DFT results

Si0.5Ge0.5(100)-(2×1) with one H on each dimer atom, then O added at 3.3 per nm², recoil ejection of SiO2 from the surface, outward-normal kick to the whole SiO2 group incl. shared ligands, 1 Si-Ge, 1 Si-O and 2 O-Si bonds to the surface, Si 2.69 Å below the highest atom, 1.22 nm² cell, 0 K, one trajectory, 16.15 eV recoil, departing fragment = kicked atoms plus ligands that stayed on them, minus any that broke away | r²SCAN molecular dynamics | Δz(t = 7.64 fs) of the outgoing fragment 0.53 angstrom | Δz(t = 16.3 fs) of the outgoing fragment 1.05 angstrom | Δz(t = 25.28 fs) of the outgoing fragment 1.50 angstrom | Δz(t = 37.28 fs) of the outgoing fragment 2.02 angstrom | Δz(t = 50.78 fs) of the outgoing fragment 2.51 angstrom | Δz(t = 65.63 fs) of the outgoing fragment 3.01 angstrom
fluorinated α-Al2O3(0001), with 15.3 bridging F per nm², then modified (O replaced by 2 F: 2.9 per nm²), recoil ejection of AlF from the surface, E_recoil = 6.767 eV applied to AlF as a whole along the outward surface normal, 5 Al-F surface bonds, Al 1.35 Å below the topmost atom, 1.37 nm² cell, 0 K, single trajectory, desorbing fragment = kicked atoms and any ligands dragged along, minus those lost | r²SCAN molecular dynamics (remark: may be off, as the trajectory didn't conserve energy well) | Δz(t = 164.28 fs) of the outgoing fragment 3.53 angstrom | Δz(t = 221.28 fs) of the outgoing fragment 4.00 angstrom
bare a-InGaZnO4 modified by 2:1 F-for-O replacement (7.7/nm²), recoil ejection of In from the surface, kick along the outward normal to the In atom, which has 2 In-O and 4 In-F bonds to the surface and lies 1.78 Å below the highest atom, 1.16 nm² cell at 0 K, one trajectory after a recoil of 8.822 eV, the departing fragment being the kicked atoms with any ligands that hung on them, less any that have broken away | r²SCAN molecular dynamics (remark: may be off, as the trajectory didn't conserve energy well; a learned potential made the glass) | Δz(t = 14.87 fs) of the outgoing fragment 0.56 angstrom | Δz(t = 31.3 fs) of the outgoing fragment 1.09 angstrom | Δz(t = 49.3 fs) of the outgoing fragment 1.57 angstrom | Δz(t = 70.3 fs) of the outgoing fragment 2.01 angstrom | Δz(t = 106.3 fs) of the outgoing fragment 2.52 angstrom | Δz(t = 166.31 fs) of the outgoing fragment 3.01 angstrom
rearranged form of bare monoclinic HfO2(001), then modified (O replaced by 2 F: 8.5 per nm²), recoil ejection of HfF5 from the surface, kick along the outward normal to the group HfF5 as a whole with ligands that it shared with its neighbours, which has 1 Hf-O, 1 Hf-F and 5 F-Hf bonds to the surface and whose Hf lies 1.57 Å below the highest atom, 1.06 nm² cell at 0 K, one trajectory after a recoil of 9.425 eV, the departing fragment being the kicked atoms with any ligands that hung on them, less any that have broken away | r²SCAN molecular dynamics (remark: may be off, as the trajectory didn't conserve energy well) | Δz(t = 23.04 fs) of the outgoing fragment 0.56 angstrom | Δz(t = 47.04 fs) of the outgoing fragment 1.05 angstrom | Δz(t = 77.04 fs) of the outgoing fragment 1.54 angstrom | Δz(t = 112.64 fs) of the outgoing fragment 2.00 angstrom | Δz(t = 169.64 fs) of the outgoing fragment 2.51 angstrom | Δz(t = 253.64 fs) of the outgoing fragment 3.01 angstrom
(100) face of silicon, 2×1 reconstructed and covered with one hydrogen per dimer atom, after 5.1 hydrogen atoms per square nanometer are swapped for iodine, recoil ejection of SiI from the surface, kick along the outward normal to the group SiI as a whole, which has 3 Si-Si bonds to the surface and whose Si lies 2.35 Å below the highest atom, 1.18 nm² cell at 0 K, one trajectory after a recoil of 28.13 eV, the departing fragment being the kicked atoms with any ligands that hung on them, less any that have broken away | r²SCAN molecular dynamics | Δz(t = 8.91 fs) of the outgoing fragment 0.52 angstrom | Δz(t = 18.1 fs) of the outgoing fragment 1.05 angstrom | Δz(t = 27.41 fs) of the outgoing fragment 1.56 angstrom | Δz(t = 36.87 fs) of the outgoing fragment 2.06 angstrom | Δz(t = 46.49 fs) of the outgoing fragment 2.55 angstrom | Δz(t = 56.3 fs) of the outgoing fragment 3.05 angstrom